- CoNi6Al (space group P4/mmm): r2SCAN E_form of the lowest-energy stoichiometric antisite pair 0.14 eV
- Zr5Si4 (space group Pnma): r2SCAN density ρ 5.66 g/cc, decomposition energy ΔEd (compound minus competing phases) 8 meV/atom, cohesive energy 6.18 eV/atom, density of states at the Fermi level 0.43 per eV per atom; vs experimental value: Zr5Si4 (P41212): density 5.682 g/cm³ (X-ray)
- cubic La3AsO (space group Pm-3m): r2SCAN+rVV10 elastic shear modulus 31 GPa, elastic modulus 84 GPa
- rhombohedral RbYS2 (space group R-3m): r2SCAN electronic part of the relative permittivity at the r²SCAN level 4.41
- LaHf4N6 (space group C2/m): r2SCAN bulk modulus K 181 GPa
- Bi16O16(BO2F)(SO3)7 (space group P1), no spin: HSE06 calculated bandgap energy 3.77 eV
- orthorhombic HgGeS (space group Pmmn), neutral sulfur-site vacancy: r2SCAN+rVV10 change in total supercell magnetisation on introducing a vacancy 0.00 μB
- cubic SrLa3Ru (space group Pm-3m): r2SCAN ΔHf -0.15 eV/atom
- tetragonal VNi (space group P4/mmm), (100) facet, NSP calculation: r2SCAN surface formation energy 3.13 J/m^2
- Ni2GaO2(BO3) (space group Pbam): r2SCAN+U elastic shear modulus 87 GPa, elastic modulus 227 GPa
- monoclinic BiCd4O(BO3)3 (space group Cm): HSE06 calculated bandgap energy 3.56 eV
- orthorhombic AgSbTeO6 (space group Imma): HSE06 calculated bandgap energy 1.77 eV
- cubic Zr6Ru7Al16 (space group Fm-3m): r2SCAN average energy of a set of vacancies 1.56 eV
- orthorhombic Mn3NiP2 (space group Pmc21): r2SCAN maximum on-site magnetic moment 3.69 μB, magnetic polarization J 0.77 T, Fermi-level spin polarization magnitude 65 %, energy change from FM to the most stable non-FM ordering -79 meV per magnetic atom
- tetragonal ZrBe8Sn7As16 (space group I-4), (101) facet: r2SCAN (remark: may be polar) surface formation energy 0.91 J/m^2
- TiTa3Nb2 (space group Cmmm), (010) surface: PBEsol surface formation energy 2.36 J/m^2